First-principles data

According to r²SCAN on HSE06 geometries, the Mg_Al–Be_Al pair in 2H-AlN (charge 0, spin 1, about C1 symmetry, nucleus: Al with 4 N at 1.87 to 1.92 Å, 3.79 Å from the atom with the most spin) has a ²⁷Al nuclear quadrupole coupling constant (NQCC) of 4.85 MHz and a N↑ − N↓ in the atom's Voronoi cell of -0.001 electrons.